Computed values

When O diffusing interstitially in Al3Ni2 [P-3m1, #164] (in the fastest direction, within the (001) plane, under 1 bar of O2, as if the solution stayed dilute and no compound formed) is calculated with r2SCAN + harmonic transition-state theory (remark: not checked against measurements; a lower path may have been missed; reaching this path from the most stable site may cost more; beyond the dilute limit, so only a formal value), the log10 of the permeability in atoms/(m s) (100 °C) is 40.0, the log10 of the permeability in atoms/(m s) (400 °C) is 29.9 and the log10 of the permeability in atoms/(m s) (800 °C) is 25.2.
We ran rev-vdW-DF2//r2SCAN+rVV10 on the etch step (*Si)SiCl3 + Cl(g) → *Si• + SiCl4(g) (Cl• breaking the last Si-Si back bond; once the site has reacted with 2 Cl2) on Si0.5Ge0.5(100)-(2×1) with one Cl per dimer atom (1.22 nm² cell) (remark: not checked against measurements; includes the strain of a crowded layer; one random arrangement of the alloy; other bonds change too; without the halogen atom's spin-orbit coupling) and found that its reaction energy (from the separated reactants to the separated products) is -4.03 eV and its reaction energy (from the separated reactants to the adsorbed products, before desorption) is -4.33 eV.
When the gas-phase ion-pair formation e⁻ + MoCl(OMe) → MoCl⁻ + OCH3⁺ (rearranged) + e⁻ is calculated with r2SCAN-D4//ωB97X-D3(BJ) (remark: not checked against measurements; a ground state's spin is unsure), the thermochemical threshold energy at 0 K is 9.73 eV.
We ran optB88-vdW//rev-vdW-DF2 on Zn(Me-amd)(C2H5) adsorbed on Ni(111) (Me-amd: N,N'-dimethylacetamidinate) (remark: the same calculation in rev-vdW-DF2 missed its lab check; some starts fell apart, so it may be short-lived) and found that its adsorption energy (negative if bound) is -2.60 eV and its formation energy (against Zn(s), CH4(g), NH3(g) and H2(g)) is 3.93 eV.
When a substitutional Cd impurity in elemental rhodium (Rh) is calculated with r2SCAN (remark: the same calculation in PBEsol missed its lab check), the isotropic principal value of the elastic dipole (positive if it expands the crystal) is 8.4 eV.
When CoVB3 [Cmcm, #63] (r2SCAN structure, axes c < a < b) is calculated with r2SCAN, the product ρλ of resistivity and mean free path (constant mean free path, along a) is 11.3 ×10⁻¹⁶ Ω m², the product ρλ of resistivity and mean free path (constant mean free path, along b) is 28.9 ×10⁻¹⁶ Ω m², the product ρλ of resistivity and mean free path (constant mean free path, along c) is 10.5 ×10⁻¹⁶ Ω m² and the product ρλ of resistivity and mean free path (constant mean free path, from the conductivity's mean over directions) is 13.7 ×10⁻¹⁶ Ω m².
When an O atom (bonded to 1 In, 1 Ga and 1 Zn; to 1 In, 1 Ga and 2 Zn without the defect; 3.39 Å from the defect) at interstitial H (charge +1; as a hydroxyl; nearest metals Zn at 2.4 Å, In at 2.6 Å, In at 2.6 Å, Ga at 2.9 Å and Ga at 3.0 Å) in amorphous In-Ga-Zn oxide (In:Ga:Zn = 1:2:1) is calculated with HSE06 on r2SCAN geometries (remark: such values missed their lab check; a learned potential made the glass), the quadrupole coupling C_Q of ¹⁷O is 5.44 MHz.
When O-vacancy defect near the interface of an amorphous HfO2 film on amorphous InGaZnO4 (0.8 Å into the amorphous HfO2 from interface 1, at a site bonded to 1 Ga + 2 Hf + 1 Zn) is calculated with HSE06 (remark: one site in one model), the net spin moment (charge state +2) is 0.00 μB and the shortest distance across the vacancy, Ga-Zn (charge state +2) is 3.36 Å.
We ran CCSD(T)//ωB97X-D3(BJ) on the gas-phase electron-impact dissociative ionization MoClI + e⁻ → Cl⁺ + MoI + 2e⁻ (remark: not checked against measurements) and found that its thermochemical threshold energy at 0 K is 16.72 eV.
When a Ga-on-Si substitution complexed with a C-on-O substitution in quartz (silicon(IV) oxide) [P3_221, #154] (charge -1, spin 1, about C1 symmetry, nucleus: O with 2 Si at 1.61 to 1.62 Å, 3.1 Å from the atom with the most spin) is calculated with r2SCAN on HSE06 geometries (remark: in a test radical the isotropic part was over 25% off the all-electron value), the isotropic ¹⁷O hyperfine coupling a is -3.29 MHz and the axial ¹⁷O hyperfine coupling b (A∥ = a + 2b) is -1.57 MHz.
When the reaction ZrCl* + F* + HCl(g) → ZrCl2* + HF(g) at a top Zr atom (originally bonded to 6 F) on β-ZrF4(-111) slab (1.80 nm² cell) is calculated with r2SCAN+rVV10 (remark: not checked against measurements), the reaction energy of the ligand's uptake is 0.49 eV.
When the electron-induced dipolar dissociation of gaseous NbCl5(AsH3) into Cl⁻ and NbCl4(AsH3)⁺ is calculated with r2SCAN-D4//ωB97X-D3(BJ) (remark: not checked against measurements), the thermochemical threshold energy at 0 K is 6.80 eV.
When a Ta adatom on Al(111) is calculated with r2SCAN+rVV10, the distance to the nearest Al atom (at the easiest hop's saddle) is 2.40 Å, the height above the clean surface's outermost atom (at the easiest hop's saddle) is 1.61 Å and the magnitude of its Hirshfeld spin moment (at the easiest hop's saddle) is 0.89 μB.
When the reaction Hf(OiPr)4 → Hf(OiPr)3* + OiPr* (Hf(OiPr)4 = tetraisopropoxohafnium) on bare Mo(110) (1.54 nm² cell) is calculated with r2SCAN+rVV10 (remark: this method missed its lab check on barriers), the activation barrier (from the adsorbed state) is 0.50 eV and the transition-state energy (relative to the separated reactants) is -3.23 eV.
When an O vacancy near the interface of amorphous Al2O3 on amorphous InGaZn4O7 (5.0 Å into the amorphous InGaZn4O7 from interface 1, at a site bonded to 1 Ga + 3 Zn) is calculated with HSE06 (remark: one site in one model), the net spin moment (charge state +1) is 1 μB, the shortest distance across the vacancy, Ga-Zn (charge state +1) is 2.65 Å and the largest Hirshfeld spin of one atom, on Ga (charge state +1) is 0.34 μB.
When a Si dangling bond (backed by two N and one O) with added F near the interface of Si4O5N2 on Si(001) (4.1 Å into the amorphous Si4O5N2 from interface 1) is calculated with HSE06 (remark: one site in one model; the site was built around H, so may be tight; a lower structure may be missing; not checked against measurements), the binding energy (positive if bound) relative to a free F atom (charge 0 before and after) is 5.44 eV, the binding energy (positive if bound) relative to a free F atom (Fermi level at the VBM of Si) is 5.44 eV, the binding energy (positive if bound) relative to a free F atom (Fermi level at mid-gap of Si) is 5.44 eV and the binding energy (positive if bound) relative to a free F atom (Fermi level at the CBM of Si) is 5.44 eV.
We ran transition-state theory on rev-vdW-DF2//r2SCAN+rVV10 on the reaction O-[C5H13O2Si]* + Hf(NMe2)4 → O-Hf(NMe2)3* + [C5H13O2Si]NMe2* (Hf(NMe2)4 = tetrakis(dimethylamido)hafnium) at a full inhibitor layer of trimethoxy(propyl)silane (bound by Si(nPr)(OMe)3 + H* → SiC5H13O2* + CH4O; 2.0 per nm²), less one molecule per cell, on a-TiO2 with an OH site density of 4.1 sites/nm² (1.46 nm² cell, gas at 10 Pa) (remark: not checked against measurements; an unconfirmed saddle; one patch of a glass that a learned potential made; with estimated vibrations) and found that its log10 of the rate constant of the reaction from the adsorbed state in s⁻¹ (250 °C) is -5.2.
When the dissociation of Mo(CH3C(CH2)(CH3)N)* into Mo* and CH3C(CH2)(CH3)N* on Si-terminated Mo3Si(110) is calculated with rev-vdW-DF2 (remark: this method missed its lab check; the saddle has no imaginary mode on a rigid slab; an earlier saddle may be higher), the activation barrier from the adsorbed reactant is 0.80 eV.
We ran r2SCAN with spin–orbit coupling + Boltzmann transport with a constant relaxation time on Rh2BaGe2 [I4/mmm, #139] (r2SCAN structure) (remark: the same calculation in r2SCAN missed its lab check on Hall coefficients for a constant mean free path; the mean Hall coefficient's sign depends on the scattering that is assumed) and found that its ordinary weak-field Hall coefficient at 295 K (negative if electron-like) (field along a) is 10.6 ×10⁻¹⁰ m³/C, its ordinary weak-field Hall coefficient at 295 K (negative if electron-like) (field along c) is -12.5 ×10⁻¹⁰ m³/C and its ordinary weak-field Hall coefficient at 295 K (negative if electron-like) (averaged over directions) is 2.90 ×10⁻¹⁰ m³/C.
When Zn5Sr [P6/mmm, #191] (r2SCAN structure) is calculated with r2SCAN + Boltzmann transport with a constant relaxation time (remark: this method missed its lab check on Hall coefficients for a constant mean free path), the ordinary weak-field Hall coefficient at 295 K (negative if electron-like) (field along a) is 0.302 ×10⁻¹⁰ m³/C, the ordinary weak-field Hall coefficient at 295 K (negative if electron-like) (field along c) is 1.02 ×10⁻¹⁰ m³/C and the ordinary weak-field Hall coefficient at 295 K (negative if electron-like) (averaged over directions) is 0.541 ×10⁻¹⁰ m³/C.
We ran LAK on H_i in a supercell of a-SiO2 between TiN(001) electrode slabs with an added 1.7 O per nm² (3.2 Å inside the electrode from interface 1, 8.6×10¹³ per cm²) (remark: one site in one model) and found that its Bader charge of the H atom is -0.43 e.
When a surface Cu atom (bonded to 9 Cu, and to N of the adsorbate; 0.3 Å above the adsorbate-free surface's top heavy atom; one of 3 alike) beside intact adsorbed HfCp(NMe2)3 on clean Cu(111) surface (coverage 0.67 per nm²) is calculated with r2SCAN ΔSCF on r2SCAN+rVV10 geometries (remark: its lab check passed, but had no case like this), the core-level Cu 2p3/2 binding energy (from the Fermi level, calibrated to one measured line) is 932.58 eV, the core-level Cu 2p3/2 binding-energy shift (relative to the substrate's own line) is -0.22 eV, the initial-state part of the Cu 2p3/2 shift (relative to the substrate's own line) is -0.19 eV and the final-state (screening) part of the Cu 2p3/2 shift (relative to the substrate's own line) is -0.03 eV.
We ran r2SCAN on vacancy-mediated migration of W in Nb4N3 [I4/mmm, #139] (on Nb's site, paired with a vacancy of Nb) (remark: not checked against measurements) and found that its solute-vacancy binding energy (positive if they attract) is 0.13 eV.
When W(CO)6/hydroxylated m-HfO2(-111), OH density 2.3 nm⁻² terminal and 2.3 nm⁻² bridging (coverage 0.76 per nm², intact) is calculated with rev-vdW-DF2//r2SCAN+rVV10 (remark: not checked against measurements; a bond of the surface opens), the adsorption energy (negative if bound) is -0.80 eV.
We ran r2SCAN on the polar Pca2₁ phase of Hf0.5Zr0.5O2 with 3.12 cat.% Mg and compensating vacancies on 1.56% of O sites ((001) film at -1% biaxial strain, one quasi-random Zr16Hf15MgO63 cell) (remark: not checked against measurements) and found that its lattice constant a is 5.205 Å, its lattice constant b is 4.999 Å and its lattice constant c is 5.120 Å.
When an ordered monolayer of the carboxylic acid C9H18O2 (R-COOH → RCOO* + ½ H2, R = octyl) on bare Co(0001) surface (4.76 molecules per nm², 1 per cell) is calculated with rev-vdW-DF2 (remark: not checked against measurements), the reaction energy per molecule (from the uncoated surface and the gas, negative if favourable) is -1.64 eV, the reaction energy per area (from the uncoated surface and the gas, negative if favourable) is -7.8 eV/nm² and the work function of the uncoated surface is 5.23 eV.
When an O atom (bonded to 4 In; 3.75 Å from the defect) at interstitial H (charge -1; as a hydroxyl; nearest metals In at 2.6 Å, In at 2.7 Å, In at 2.7 Å, In at 2.8 Å and In at 2.9 Å) in non-crystalline In–Ga–Zn oxide with [In]:[Ga]:[Zn] = 10:1:1 is calculated with r2SCAN (remark: such values missed their lab check; a learned potential made the glass; it may ionize in a larger cell; metals trap two of the electrons, and in HSE06 such forms are almost never as stable as charge +1; the sign means little, as η is near 1), the quadrupole coupling C_Q of ¹⁷O is 1.90 MHz and the field-gradient asymmetry η is 0.92.
We ran r2SCAN+rVV10 on a homoepitaxial Ru adatom at the A step of Ru(0001) (square microfacet, Ag in every third edge site) (remark: the adatom is metastable, as it's lower once it enters or rearranges the surface; the slab's magnetism may be an artefact; the added element's arrangement is assumed) and found that its energy at the step's foot relative to the terrace is -1.070 eV.
When a stack of MoSe2, MoSe2 and WSe2 (bottom to top) in AbA BaB CbC stacking (sites lettered from the bottom, anions in capitals, strained to a common lattice) is calculated with HSE06 on r2SCAN+rVV10 geometries (remark: not checked against measurements), the calculated band gap is 1.63 eV.
We ran HSE06 on r2SCAN+rVV10 geometries on a free-standing (100) film of 2 cation layers cut from monoclinic (P21/c) ZrO2 (bare) (remark: not checked against measurements; the k-mesh can miss a band edge) and found that its electron affinity (from the bulk band edge, mean of both faces) is 3.03 eV.
When Cl/GaN(0001) (top Ga atoms 3/4 OH, 1/4 H2O) (coverage 0.95 per nm²) is calculated with r2SCAN+rVV10 (remark: the slab has an unscreened polarization field; the surface is metastable, as it has a lower form), the deformation energy of the surface is 0.36 eV, the interaction energy of the deformed adsorbate and surface is -1.25 eV, the nonlocal dispersion term of the adsorption energy is -0.13 eV, the zero-point energy change on adsorption is 0.02 eV and the highest harmonic wavenumber of the adsorbate is 180 cm-1.
We ran B3LYP-D4/C-PCM with no outer waters on [In(C5H7O2)(H2O)4]2+ (solvent: water) (octahedral, singlet, ligand bound by 2 carbonyl O; ligand, in any protonation state: acetylacetonate) (remark: a structure keeps a stray imaginary mode) and found that its highest harmonic wavenumber is 3799 cm-1.